At the HSE06 ΔSCF on r2SCAN+rVV10 geometries level, a C atom (in C6H14O3V; bonded to 3 H and C; one of 4 alike) of the adsorbed product of the step N-H* + VO(OiPr)3 → N-VO(OiPr)2* + iPrOH on Si3N4(0001) (β phase, NH2: 6.0 nm⁻², NH: 6.0 nm⁻²) (adsorbate coverage of 0.67 per nm²) (remark: not checked against measurements; the product may have lower forms) shows a core-level C 1s binding-energy shift (relative to C bonded to 3 H and C in gaseous VO(OiPr)3) of -1.08 eV.

At the PBEsol ΔSCF on r2SCAN+rVV10 geometries level, a C atom (bonded to O and 2 C, and to Cu of the surface; one of 2 alike) of intact adsorbed acetylacetone (enol) on bare Cu(100) (coverage 0.99 per nm²) (remark: not checked against measurements) shows a core-level C 1s binding-energy shift (relative to C bonded to O and 2 C in gaseous Hacac, C-O 1.25 Å, C-C 1.43 to 1.50 Å, after adding the adsorbate-free surface's work function) of -2.96 eV.

According to r2SCAN ΔSCF on r2SCAN+rVV10 geometries, a C atom (in C13H17HfO4; bonded to H, 2 C and Hf; C-C 1.48 to 1.54 Å, C-Hf 2.29 Å) of the adsorbed product of the step O-Hf(MeCp)2(OMe)* + O3 → O-Hf(MeCp)(OMe)(MeCpO3)* (earlier: Hf(MeCp)2Me(OMe) binds at O-H and loses Me as CH4) on silanol-terminated SiO2 (α-cristobalite, (101) face) with 4.9 single ≡Si–OH sites per nm² (adsorbate coverage of 0.61 per nm²) (remark: not checked against measurements; the product may have lower forms) has a core-level C 1s binding-energy shift (relative to C bonded to H, 2 C and Hf in gaseous Hf(MeCp)2Me(OMe), a mean over 4 such atoms) of -0.56 eV, an initial-state part of the C 1s shift (relative to C bonded to H, 2 C and Hf in gaseous Hf(MeCp)2Me(OMe), a mean over 4 such atoms) of 0.06 eV and a final-state (screening) part of the C 1s shift (relative to C bonded to H, 2 C and Hf in gaseous Hf(MeCp)2Me(OMe), a mean over 4 such atoms) of -0.62 eV.

According to HSE06 ΔSCF, a C atom (bonded to 3 Si at 1.78 to 1.80 Å; 3.3 Å from the defect's centre; 1.2 Å into the 4H-SiC from the interface) at interstitial C (charge 0; 1.1 Å into the amorphous SiO2 from the interface) in a stack of SiO2 on 4H-SiC(1-100) (remark: atoms' shifts narrowly missed their lab check; one small model of the interface) has a core-level C 1s binding-energy shift (relative to the mean line inside the 4H-SiC without the defect) of -1.77 eV.

At the r2SCAN ΔSCF on r2SCAN+rVV10 geometries level, a C atom (in C12H29N3Ta; bonded to 3 H and C; one of 7 alike) of the adsorbed product of the step O-H* + Ta(NtBu)(NEt2)3 → O-Ta(NtBu)(NEt2)2* + HNEt2 on hydroxylated monoclinic ZrO2(001) surface (7.5 bridging OH/nm²) (adsorbate coverage of 0.93 per nm²) (remark: not checked against measurements; the product may have lower forms) shows a core-level C 1s binding-energy shift (relative to C bonded to 3 H and C in gaseous Ta(NtBu)(NEt2)3, C-C 1.53 Å) of -0.28 eV, an initial-state part of the C 1s shift (relative to C bonded to 3 H and C in gaseous Ta(NtBu)(NEt2)3, C-C 1.53 Å) of 0.57 eV and a final-state (screening) part of the C 1s shift (relative to C bonded to 3 H and C in gaseous Ta(NtBu)(NEt2)3, C-C 1.53 Å) of -0.85 eV.

At the PBEsol ΔSCF on r2SCAN+rVV10 geometries level, a C atom (in C2H3O2; bonded to 3 H and C) of reacted acetic acid (split into C2H3O2 (on Sn) and H (on O)) on clean rutile-SnO2(110) slab (adsorbate coverage of 0.78 per nm²) (remark: not checked against measurements; other products may be lower) shows a core-level C 1s binding-energy shift (relative to C bonded to 3 H and C in gaseous AcOH) of -0.24 eV.

According to all-electron r2SCAN ΔSCF on r2SCAN+rVV10 geometries, a C atom (bonded to 3 H and N; one of 2 alike) of gaseous dimethylamine (HNMe2) (gas phase, single molecule) has a core-level C 1s binding-energy shift (relative to C bonded to 4 H in gaseous CH4) of 0.55 eV.

According to r2SCAN ΔSCF on r2SCAN+rVV10 geometries, a C atom (bonded to 3 H and C) of intact adsorbed EtI on pristine Co(0001) (adsorbate coverage of 1.19 per nm²) (remark: not checked against measurements; at best metastable, as a reacted form is lower; the hole is probably overscreened in this small cell) has a core-level C 1s binding-energy shift (relative to C bonded to 3 H and C in gaseous EtI, after adding the adsorbate-free surface's work function) of -1.03 eV and a final-state (screening) part of the C 1s shift (relative to C bonded to 3 H and C in gaseous EtI, after adding the adsorbate-free surface's work function) of -2.13 eV.

At the HSE06 ΔSCF on r2SCAN+rVV10 geometries level, a C atom (in C6H16NSi; bonded to 3 H and C; C-C 1.54 Å; one of 3 alike) of reacted SiH3(NiPr2) (split into C6H16NSi (on Al and N) and H (on Al)) on clean AlN(10-10) surface (adsorbate coverage of 1.08 per nm²) (remark: not checked against measurements; other products may be lower) shows a core-level C 1s binding-energy shift (relative to C bonded to 3 H and C in gaseous SiH3(NiPr2)) of 0.05 eV.

According to PBEsol ΔSCF on r2SCAN+rVV10 geometries, a C atom (bonded to H, 2 C and Ru; one of 4 alike) of intact adsorbed Ru(EtCp)2 on bare Rh(111) (coverage 1.01 per nm²) (remark: not checked against measurements; partly dissociated, with a bond stretched by over 18%) has a core-level C 1s binding-energy shift (relative to C bonded to H, 2 C and Ru in gaseous Ru(EtCp)2, a mean over 4 such atoms, after adding the adsorbate-free surface's work function) of 0.04 eV.

At the HSE06 ΔSCF on r2SCAN+rVV10 geometries level, a C atom (bonded to 3 H and N; one of 8 alike) of intact adsorbed Zr(NMe2)4 on a-InGaZnO4 functionalized with OH at 6.9 groups/nm² (adsorbate coverage of 0.86 per nm²) (remark: not checked against measurements; one small patch, and a learned potential made the glass; the surface is metastable, as it has a lower form; at best metastable, as a reacted form is lower) shows a core-level C 1s binding-energy shift (relative to C bonded to 3 H and N in gaseous Zr(NMe2)4, a mean over 8 such atoms) of -0.32 eV.

At the HSE06 ΔSCF on r2SCAN+rVV10 geometries level, a C atom (bonded to 3 H and C; one of 2 alike) of intact adsorbed Ru(EtCp)2 on F-terminated monoclinic HfO2(001) (7.6 bridging F/nm²) (adsorbate coverage of 0.95 per nm²) (remark: not checked against measurements; one of several forms of this termination; the surface is metastable, as it has a lower form) shows a core-level C 1s binding-energy shift (relative to C bonded to 3 H and C in gaseous Ru(EtCp)2) of -0.36 eV.

At the r2SCAN ΔSCF on r2SCAN+rVV10 geometries level, a C atom (bonded to H and 2 C) of intact adsorbed HfCp2Me2 on pristine Ru(0001) (adsorbate coverage of 0.99 per nm²) (remark: not checked against measurements; partly dissociated, with a bond stretched by over 18%) shows a core-level C 1s binding-energy shift (relative to C bonded to H, 2 C and Hf in gaseous HfCp2Me2, after adding the adsorbate-free surface's work function) of -0.90 eV, an initial-state part of the C 1s shift (relative to C bonded to H, 2 C and Hf in gaseous HfCp2Me2, after adding the adsorbate-free surface's work function) of 1.88 eV and a final-state (screening) part of the C 1s shift (relative to C bonded to H, 2 C and Hf in gaseous HfCp2Me2, after adding the adsorbate-free surface's work function) of -2.78 eV.

At the r2SCAN ΔSCF on r2SCAN+rVV10 geometries level, a C atom (in a molecule with no bond to the surface; bonded to 2 H, N and C; one of 8 alike) of intact adsorbed Hf(NEt2)4 on hydroxyl-terminated α-Al2O3(0001) at a bridging OH coverage of 15.3 nm⁻² (adsorbate coverage of 0.73 per nm²) (remark: not checked against measurements) shows a core-level C 1s binding-energy shift (relative to C bonded to 2 H, N and C in gaseous Hf(NEt2)4, a mean over 8 such atoms) of -0.74 eV, an initial-state part of the C 1s shift (relative to C bonded to 2 H, N and C in gaseous Hf(NEt2)4, a mean over 8 such atoms) of 0.02 eV and a final-state (screening) part of the C 1s shift (relative to C bonded to 2 H, N and C in gaseous Hf(NEt2)4, a mean over 8 such atoms) of -0.76 eV.

According to HSE06 ΔSCF on r2SCAN+rVV10 geometries, a C atom (in C5H5Mg; bonded to H, 2 C and Mg; one of 5 alike) of the adsorbed product of the step MgCp2 → Mg(C5H5)* + C5H5* on adsorbate-free Si(100) with buckled Si-Si dimers in a p(2×2) arrangement (adsorbate coverage of 0.85 per nm²) (remark: not checked against measurements; the product may have lower forms) has a core-level C 1s binding-energy shift (relative to C bonded to H, 2 C and Mg in gaseous MgCp2) of -0.88 eV.

According to HSE06 ΔSCF on r2SCAN+rVV10 geometries, a C atom (in C2H6Ga; bonded to 3 H and Ga; one of 2 alike) of reacted GaMe3 (split into C2H6Ga (on C) and CH3 (on Si)) on bare (11-20) face of 4H-SiC (adsorbate coverage of 0.93 per nm²) (remark: not checked against measurements; other products may be lower) has a core-level C 1s binding-energy shift (relative to C bonded to 3 H and Ga in gaseous GaMe3) of -0.59 eV.

According to PBEsol ΔSCF on r2SCAN+rVV10 geometries, a C atom (bonded to 2 H and 2 C; one of 2 alike) of intact adsorbed BuOH on hydroxylated anatase TiO2(001) at a terminal OH coverage of 4.7 nm⁻² (adsorbate coverage of 0.78 per nm²) (remark: not checked against measurements; the real surface's full reconstruction is left out) has a core-level C 1s binding-energy shift (relative to C bonded to 2 H and 2 C in gaseous BuOH, a mean over 2 such atoms) of -0.19 eV.

At the r2SCAN ΔSCF on r2SCAN+rVV10 geometries level, a C atom (bonded to 3 H and Si; C-Si 1.88 Å) of intact adsorbed SiMe2(NMe2)2 on bare (010)-oriented β-Ga2O3 surface (adsorbate coverage of 0.73 per nm²) (remark: not checked against measurements; the surface is metastable, as it has a lower form; at best metastable, as a reacted form is lower) shows a core-level C 1s binding-energy shift (relative to C bonded to 3 H and Si in gaseous SiMe2(NMe2)2) of 1.51 eV, an initial-state part of the C 1s shift (relative to C bonded to 3 H and Si in gaseous SiMe2(NMe2)2) of 2.37 eV and a final-state (screening) part of the C 1s shift (relative to C bonded to 3 H and Si in gaseous SiMe2(NMe2)2) of -0.86 eV.

At the RPBE ΔSCF on r2SCAN+rVV10 geometries level, a C atom (bonded to H, 2 C and Mo, and to Mo of the surface; one of 2 alike) of intact adsorbed Mo(C6H6)2 on bare Mo(110) (coverage 0.89 per nm²) (remark: not checked against measurements; partly dissociated, with a bond stretched by over 18%) shows a core-level C 1s binding-energy shift (relative to C bonded to H, 2 C and Mo in gaseous Mo(C6H6)2, after adding the adsorbate-free surface's work function) of -1.08 eV.

At the HSE06 ΔSCF on r2SCAN+rVV10 geometries level, a C atom (bonded to 3 H and C; one of 2 alike) of intact adsorbed iPrOH on clean MgO(100) surface (adsorbate coverage of 0.71 per nm²) (remark: not checked against measurements) shows a core-level C 1s binding-energy shift (relative to C bonded to 3 H and C in gaseous iPrOH, a mean over 2 such atoms) of -0.82 eV.

At the r2SCAN ΔSCF on r2SCAN+rVV10 geometries level, a C atom (in C6H14NSi; bonded to 3 H and C; one of 4 alike) of reacted SiH3(NiPr2) (split into C6H14NSi (on Pd) and 3 × H (on Pd)) on pristine Pd(111) (adsorbate coverage of 0.95 per nm²) (remark: not checked against measurements; other products may be lower; the hole is probably overscreened in this small cell) shows a core-level C 1s binding-energy shift (relative to C bonded to 3 H and C in gaseous SiH3(NiPr2), after adding the adsorbate-free surface's work function) of -0.50 eV and a final-state (screening) part of the C 1s shift (relative to C bonded to 3 H and C in gaseous SiH3(NiPr2), after adding the adsorbate-free surface's work function) of -1.54 eV.

According to RPBE ΔSCF on r2SCAN+rVV10 geometries, a C atom (bonded to 3 H and N; C-N 1.45 Å; one of 2 alike) of intact adsorbed Ti(NMe2)4 on clean NiAl(110) surface (adsorbate coverage of 1.08 per nm²) (remark: not checked against measurements; the hole is probably overscreened in this small cell; a charge-transfer final state, so the main line may lie higher) has a core-level C 1s binding-energy shift (relative to C bonded to 3 H and N in gaseous Ti(NMe2)4, a mean over 8 such atoms, after adding the adsorbate-free surface's work function) of 0.24 eV.

At the PBEsol ΔSCF on r2SCAN+rVV10 geometries level, a C atom (bonded to 3 H and C; C-C 1.53 Å) of intact adsorbed acetylacetone (enol) on hydroxylated w-ZnO(0001) with a bridging OH coverage of 5.6 nm⁻² (adsorbate coverage of 0.92 per nm²) (remark: not checked against measurements; the slab has an unscreened polarization field; at best metastable, as a reacted form is lower; a bond of the surface opens) shows a core-level C 1s binding-energy shift (relative to C bonded to 3 H and C in gaseous Hacac, 1.49 Å from its heavy neighbour) of -3.08 eV.

At the r2SCAN ΔSCF on r2SCAN+rVV10 geometries level, a C atom (bonded to 3 H and Si; one of 2 alike) of intact adsorbed SiMe2Cl2 on bare (010) surface of NiSi (space group Pnma, b < a and b < c) (adsorbate coverage of 0.89 per nm²) (remark: not checked against measurements; the thin slab distorts; the surface is metastable, as it has a lower form; at best metastable, as a reacted form is lower; the hole is probably overscreened in this small cell) shows a core-level C 1s binding-energy shift (relative to C bonded to 3 H and Si in gaseous SiMe2Cl2, after adding the adsorbate-free surface's work function) of -0.81 eV and a final-state (screening) part of the C 1s shift (relative to C bonded to 3 H and Si in gaseous SiMe2Cl2, after adding the adsorbate-free surface's work function) of -1.69 eV.